Calculated properties

compound & space group & system & functional & remark & result \\
\hline
Sc4ZrN4 & C2/m & - & r2SCAN meta-GGA & - & resistivity at 300 K 18.6 μΩ cm \\
Li7W5O16 & P1 & - & r2SCAN+U+rVV10 & without LO-TO splitting & highest zone-center phonon 913 cm-1 \\
CaB$_2$C$_2$ & I4/mcm & (001) surface & r2SCAN meta-GGA & - & work function 1.30 eV \\
In$_8$Se & I4/mmm & - & r2SCAN meta-GGA & - & width of the hyperbolic range of photon energy 0.00 eV; chroma C* 3; lightness L* 92.3; redness a* -1; yellowness b* 3; least plasma energy over polarisations 5.52 eV \\